Formula	System	Method	Remark	Transition-state energy for polarization switching, relative to the initial polar state [meV per formula unit]	Spontaneous polarisation along c, taken as half the switched charge [μC/cm2]
Hf0.5Zr0.5O2 in space group Pca2₁ (No. 29)	(001) film, -2% biaxial strain, Hf16Zr16O64 SQS cell, homogeneous polarization switching via the tetragonal phase	r2SCAN meta-GGA	not checked against measurements	65.6	58.9